First-principles data

Compound & Symmetry & Method & Remark & Result \\
\hline
ErP2Se6Tl & P2_1 & r²SCAN+rVV10 & without LO-TO splitting & highest optical phonon frequency at Γ 506 cm^-1 \\
calcium titanium nitride (CaTi2N3) & P-3m1 & DFT-PBEsol & - & logarithmic average phonon frequency ω_log 33.0 meV; clean-limit London penetration depth 63 nm; clean-limit coherence length 55 nm; relative spread of the superconducting gap Δ_k across the Fermi surface 27 %; twice the first moment of the Eliashberg function α²F(ω) 1048 meV² \\
Y-Zr compound YZr2 & P6/mmm & DFT-PBEsol & - & ΔH_f 0.06 eV/atom \\
CsF4SeTa & Ama2 & hybrid DFT (HSE06) & - & calculated minimum direct band gap 2.44 eV \\